DFT results

r2SCAN+rVV10 predicts that an S atom (bonded to 2 C, and to Ru of the surface) of intact adsorbed thiophene on clean Ru(0001) (surface coverage 0.99 nm⁻²) (remark: at best metastable, as a reacted form is lower) has a shortest S–C bond length of 1.80 Å, a maximum bond distance r_max(S–C) of 1.81 Å, a bond length between adsorbate S and surface Ru of 2.35 Å and a z coordinate relative to the highest non-hydrogen atom of the slab without adsorbate of 2.3 Å.